We ran DD-r2SCAN + one-dimensional multiphonon theory with HSE06 coupling on the Zn(Al)-Hᵢ complex in corundum (Al₂O₃) (spin state with total moment 0 μB for defect charge 0 and 1 μB for defect charge -1, metastable form of the defect at charge -1) (remark: one charge is never the lowest (negative U); one vibration describes it poorly; the carrier changes its orbital on the way; from an extrapolated curve; such values missed their lab check badly, and real capture can be far faster) and found that its direct multiphonon capture cross-section at 300 K (electron capture at charge 0) is 5.9e-20 cm².

We ran r2SCAN + one-dimensional multiphonon theory with HSE06 coupling on Co(Ti) in anatase (TiO₂) (net magnetization 4 μB (q = -1), 3 μB (q = -2)) (remark: a real capture probably passes through an excited state; the host also self-traps holes; from an extrapolated curve; other routes probably dominate; such values missed their lab check badly, and real capture can be far faster) and found that its direct multiphonon capture cross-section at 300 K (hole capture at charge -2) is 2.8e-19 cm².